First-principles data

Crystal & System & Theory & Remark & Gibbs energy of the reactant complex relative to the separated reactants (25 °C) [kJ/mol] & Gibbs energy of the first transition state relative to the separated reactants (Ga-O forms and Ga-P breaks, 25 °C) [kJ/mol] & Gibbs energy of the intermediate relative to the separated reactants (with the bond broken and no new group other than water on the metal, 25 °C) [kJ/mol] & Gibbs energy of the product complex relative to the separated reactants (25 °C) [kJ/mol] \\
\hline
wet-etch step in which aqueous OH⁻ breaks the Ga-P bond of the GaP cluster model Ga(OH)$_{2}$(H$_{2}$O)-PH$_{2}$ & 1 further explicit water, etchant at 1 mol/L, hydrolysis & DLPNO-CCSD(T)/CBS//B3LYP-D4 plus ωB97M-V/SMD solvation & this method missed its lab check; includes the metal's uptake of water; the metal may hold too few waters; with so few waters the separated reactants lie too high, so the etchant seems too reactive & -77.7 & 27.6 & 1.4 & -91.2 \\